Computed values

aluminum nitride, Au_i center, defect charge of +1 by DFT (r2SCAN) (remark: rough, as an atom is too loosely held to be harmonic) => spring constant for stretching between gold and the closest nitrogen atom 22.4 eV/Å², radial Au–N force constant k_r (2nd closest neighbouring N atom) 13.2 eV/Å², spring constant for stretching between gold and the closest aluminum atom 15.6 eV/Å², radial Au–Al force constant k_r (2nd closest neighbouring Al atom) 9.9 eV/Å²